SnGe<sub>3</sub>SSe<sub>3</sub> (#6), substitutional gallium impurity at the germanium site (Ga<sub>Ge</sub>) (next to 1 S and 2 Se), substituted fraction x = 1/12 by DFT-r2SCAN (remark: doubtful: it includes the strain energy of another functional's geometry) -> ΔE<sub>sub</sub> 0.02 eV
indium(I) iodide(001) slab (#63), film thickness 9.3 Å by HSE06@PBE -> electron affinity χ 3.28 eV
TiNbMo2 (Imm2), (010) surface, 8.9 Å film by DFT-PBE -> electronic DOS in a window of about ±0.2 eV centered on the Fermi energy 1.120 states/eV per atom
ε-tantalum mononitride(10-10) slab (#189), film thickness 7.6 Å by DFT-PBE -> E<sub>surf</sub> 2.68 J/m²
cubic BaCl2 (Fm-3m), (111) surface, 4.2 Å film by DFT (LDA) -> theoretical E<sub>g</sub>^dir 5.159 eV
copper(110) slab, film thickness 7.6 Å by revPBE (remark: doubtful) -> electronic DOS in a window of about ±0.2 eV centered on the Fermi energy 0.405 states/eV per atom
VNbSe<sub>5</sub> (#10) by PET-MAD-S 1.6 (machine-learned potential) -> volume per atom 28.6 A^3/atom
CoPtNi, (001) film, about 13 Å thick ({0001} on the underlying hexagonal axes), with Al for the outermost Pt by DFT-PBE -> net spin moment 0.74 μB/atom
Ag<sub>2</sub>Ti<sub>2</sub>SiGe(100) slab (#31), film thickness 3.8 Å by DFT-r2SCAN -> electronic DOS in a window of about ±0.2 eV centered on the Fermi energy 0.753 states/eV per atom
TiCo (Pm-3m) by DFT-PBEsol (remark: doubtful) -> net spin moment 0.37 μB/atom
Mg<sub>2</sub>SnSe<sub>3</sub> (#71), substitutional gallium impurity at the tin site (Ga<sub>Sn</sub>), substituted fraction x = 1/5 by DFT-r2SCAN -> ΔE<sub>sub</sub> 0.01 eV
HfSnS<sub>2</sub>Se<sub>2</sub> (#6), substitutional lanthanum impurity at the hafnium site (La<sub>Hf</sub>), substituted fraction x = 1/4 by revTPSS -> theoretical energy gap between occupied and unoccupied states 0.000 eV
α-TiCl3 (R-3), sheet, 2 layers by HSEsol -> largest local magnetic moment (spin contribution) 0.910 μB
Ga<sub>2</sub>Al<sub>4</sub>AsPSb<sub>4</sub> (#156) by DFT (LDA) (remark: doubtful: it includes the strain energy of another functional's geometry) -> ΔE<sub>f</sub> -0.20 eV atom⁻¹
Nb<sub>2</sub>AsP (#9), neutral lithium at an interstitial site (Li<sub>i</sub>), 32-atom host supercell, chemical potentials taken from the elemental phases by DFT-r2SCAN -> E<sub>f</sub> 0.85 eV
SiCO<sub>4</sub> (#20) by SevenNet-0+D3(BJ) (machine-learned potential) (remark: without LO-TO splitting) -> highest-frequency Γ mode without LO–TO splitting 1141 cm-1